Calculated properties

Ir3Zn (P63/mmc), (21-30) surface
functional: r2SCAN
specific surface energy: 2.0 J/m2

(10-10) WC-type niobium nitride surface
functional: r2SCAN+rVV10
specific surface energy: 3.2 J/m2

(103) Ag2BeGeS4 surface (I-4)
functional: r2SCAN
specific surface energy: 0.6 J/m2

Ca6Pt5 (C2/m), (100) surface
functional: r2SCAN
specific surface energy: 0.6 J/m2

MnFeGa (Pnma), (001) surface
functional: r2SCAN
specific surface energy: 1.7 J/m2

(101) copper indium telluride surface (I-42d)
functional: r2SCAN+rVV10
specific surface energy: 0.5 J/m2

(001) CaMo5O8 surface (P21/c)
functional: r2SCAN
specific surface energy: 1.2 J/m2

Hf2Ir (Fd-3m), (311) surface
functional: r2SCAN
specific surface energy: 2.1 J/m2

(110) LiGeSbO5 surface (Cc)
functional: r2SCAN+rVV10
remark: perhaps lowered by a distortion
specific surface energy: 1.5 J/m2

(102) ditellurium pentoxide surface (P21)
functional: r2SCAN+rVV10
specific surface energy: 0.9 J/m2

(111) Cs2RbYCl6 surface (Fm-3m)
functional: r2SCAN
remark: perhaps lowered by a distortion
specific surface energy: 0.2 J/m2

(011) Cs10BiAsS8Cl4 surface (Imm2)
functional: r2SCAN
specific surface energy: 0.2 J/m2